Crystal  Symmetry  System  Theory  Conduction band minimum below the vacuum level [eV]
rhodium tantalum oxide RhTaO4  I41md, no. 109  (110) slab, 4.7 Å thick film  r²SCAN  6.24